Task: estimate the DFT (r2SCAN) result for germanium [Fd-3m] (uniaxial strain ⊥ (110), zero transverse strain).
Answer: spacing of the Ge-Ge neighbours stretched most by the load at 0% strain in tension 2.460 angstrom, spacing of the Ge-Ge neighbours stretched most by the load at 1.2% strain in tension 2.475 angstrom, spacing of the Ge-Ge neighbours stretched most by the load at 3% strain in tension 2.498 angstrom, spacing of the Ge-Ge neighbours stretched most by the load at 6% strain in tension 2.539 angstrom, spacing of the Ge-Ge neighbours stretched most by the load at 9% strain in tension 2.580 angstrom and spacing of the Ge-Ge neighbours stretched most by the load at 12% strain in tension 2.625 angstrom